First-principles data

## beta-silicon carbide, Mg dopant on a Si site (Mg(Si)), 3C polytype, charge +1, spin 3/2, about Td symmetry, nucleus: Si with 4 C at 1.88 Å, 4.61 Å from the atom with the most spin, mean of 12 alike
HSE06 results
remark: the isotropic part lacks core polarization
isotropic ²⁹Si hyperfine coupling a: 0.04 MHz
axial ²⁹Si hyperfine coupling b (A∥ = a + 2b): -0.42 MHz